DFT results

compound	symmetry	case	functional	remark	result
NaLiNb2O6	R3	-	LDA	-	cell volume per atom 11 Å^3/atom
intermetallic Fe2Co3Pt3	P-4m2	-	r²SCAN	doubtful: it includes the strain energy of another functional's geometry	formation energy from the elements -0.2 eV atom⁻¹
CsCl-type LiMg	-	-	vdW-DF	-	cell volume per atom 21 Å^3/atom
ZrTiNbN3 (zirconium titanium niobium nitride)	P3m1	-	GGA-PBEsol	-	formation energy from the elements -1.7 eV atom⁻¹
Zn2AsBr	-	sheet, two layers, turned 180°, Br over As	PBE+D3(BJ)	-	bilayer binding energy 0.196 J/m^2
intermetallic NiIr	Pmmn	2 + 2 superlattice	GGA-PBE	-	DOS within ~0.4 eV of EF 1.367 states/eV per atom; isotropically averaged Drude plasma energy 5.309 eV; direction-averaged resistivity scaling figure of merit (ρ0λ) 6.479 10⁻¹⁶ Ω m²
BiSbSeTe2	-	freestanding sheet, two layers, parallel, Te over Se	PBEsol+D3	-	bilayer binding energy 0.465 J/m^2
BaSrMn2O6 (barium strontium manganese oxide)	P-6m2	1 + 1 superlattice	GGA-PBE	-	magnetization M 0.6 μ_B/atom
Ba2TaSnO6 (barium tantalum tin oxide)	P4/mmm	2 + 2 superlattice	GGA-PBEsol	-	ρ 8.002 g cm⁻³; mean nearest-neighbour (NN) spacing 2.208 angstrom; lattice parameter a 4.104 angstrom; c-axis lattice parameter 16.52 angstrom; mean interatomic distance between tin and its 6 nearest neighbouring atoms 2.074 angstrom; mean interatomic distance between tantalum and its 6 nearest neighbouring atoms 2.039 angstrom
MgS3Si	-	freestanding sheet	PET-OMat-S (machine-learned potential)	doubtful: it includes the strain energy of another functional's geometry	formation energy from the elements -0.6 eV atom⁻¹
MnFeCoNi	Pmmn	1 + 1 superlattice	GGA-PBE	-	ρ 8.192 g cm⁻³; mean nearest-neighbour (NN) spacing 2.439 angstrom; lattice parameter a 2.893 angstrom; b 4.030 angstrom; c-axis lattice parameter 7.942 angstrom; mean interatomic distance between cobalt and its 8 nearest neighbouring atoms 2.469 angstrom
CsVI3	P63/mmc	-	RPBE	-	magnetization M 0.6 μ_B/atom